Simulation summary

crystal, space group, system, method, remark, result
Sc6FeAs2, P-62m, "(11-20) surface, ending in Sc over 2 Sc", DFT-r2SCAN, -, workfunction 3.21 eV
RbZn4(BO3)3, "P2/c, monoclinic", "Rb monovacancy, in the growth regime where the defect forms most readily", r²SCAN with HSE06 band edges, further charges may be stable, "defect formation energy ΔH_D,q (q = 0, E_F = E_V) 2.20 eV; defect formation energy ΔH_D,q (q = -1, E_F = E_V) 3.46 eV"